DFT results

## bare diamond(100), with symmetric dimers (2×1), C atom (bonded to H, N and C, and to C of the surface) of intact adsorbed pyridine, coverage = 0.99/nm2
r2SCAN ΔSCF on r2SCAN+rVV10 geometries results
C 1s BE (vs. E$_{vac}$ of the adsorbate-free surface, one-point calibration to experiment): 290.93 eV
E$_{B}$(C 1s) − E$_{B}$(substrate C 1s): -0.02 eV
initial-state part of BE(C 1s) − BE(substrate C 1s): -0.50 eV
C 1s core-level shift from the substrate line (final-state part only): 0.48 eV

## hydroxylated monoclinic ZrO$_{2}$ ($\bar{1}$11) facet with 4.5 μ-OH groups per nm², C atom (bonded to 3 H and Ga; C-Ga 1.98 Å) of intact adsorbed GaMe3, coverage = 0.75/nm2
HSE06 ΔSCF on r2SCAN+rVV10 geometries results
remark: its lab check passed, but had no case like this; a bond of the surface opens
C 1s BE (vs. E$_{vac}$ of the adsorbate-free surface, one-point calibration to experiment): 287.87 eV